Crystal  Symmetry  Case  measured  Method  Remark  VBM depth below vacuum [eV]
ordered Hf0.5Zr0.5O2(100)  No. 59  film thickness 8.9 Å  -  PBEsol  -  5.12
sodium antimonite(001)  No. 15  film thickness 6.6 Å  -  TPSS  -  4.73
ordered Mo0.5W0.5Te2  No. 12  isolated sheet, 1 monolayer  -  rVV10  -  4.92
indium(I) iodide  -  isolated sheet  -  r²SCAN  -  5.09
ordered Mg0.5Zn0.5Br2  No. 12  isolated sheet, N = 3 layers  -  HSE06@PBE  -  7.94
SrIn2P2  P63/mmc  (11-20) surface, 4.1 Å film  -  PBE  -  3.33
bulk Janus 3R-MoSSe  -  isolated sheet, N = 2 layers  -  HSE06  doubtful  4.82
3C-aluminum nitride(110)  -  film thickness 15.5 Å  AlN (P63mc): ionisation energy = 9.5 eV (air-exposed epitaxial film, unchanged after sputter and anneal, synchrotron ARUPS)  revPBE+D3(BJ)  -  5.48
CdHgSeTe  P3m1  (11-20) surface, 9.1 Å film  -  PBE  -  5.46
CrI2  Cmc21  sheet, 2 layers  -  PBE+D3(BJ)  -  4.40
rucklidgeite (PbBi2Te4)  No. 166  isolated sheet, N = 2 layers  -  r²SCAN+rVV10  -  5.27
bismuth oxyselenide(101)  No. 139  film thickness 3.7 Å  Bi2O2Se (I4/mmm): ionisation energy = 5.1 eV (n-type, valence band level)  PBEsol  -  5.12
aluminum antimonide(110)  -  film thickness 10.9 Å  ionisation energy = 5.22 eV (single crystal, (110) face, 2e+17 carriers per cm³, 300 K, p-type, photoemission threshold)  PBE  -  4.84
ZrSnS4  No. 10  isolated sheet, 1 monolayer  -  LDA  -  6.64
BiSb3O2S4  -  sheet  -  r²SCAN  doubtful  5.67
phosphorus  -  Sb(P) in a sheet, with 6.25% antimony and +0.8% equibiaxial strain in the sheet plane  -  r²SCAN  doubtful  5.05
ordered Cd0.5Hg0.5Te  -  (11-20)-oriented film, thickness ≈ 7 Å, indexed as {110} in the underlying cubic cell, S substituted for the outermost Te  -  PBEsol  -  5.64
B1 lead sulfide(001)  -  film thickness 9.0 Å  PbS (Fm-3m): ionisation energy = 5 eV (photoemission threshold)  r²SCAN  -  4.59
carbon  -  As(C) in a sheet, 1 out of 32  -  PBEsol  doubtful  4.31
delta-gallium selenide  No. 186  isolated sheet, N = 2 layers  GaSe (phase not stated): ionisation energy = 5.4 eV  PBE+D3(BJ)  -  5.49
HfWO4(100)  No. 4  film thickness 9.9 Å  -  PBE  -  4.55
Al2SeS  -  sheet  -  TPSS  -  6.17
ordered Ge0.5Si0.5O2(001)  No. 13  film thickness 7.0 Å  -  RPBE  -  7.08
tungsten diselenide  -  isolated sheet  -  HSE06  -  5.51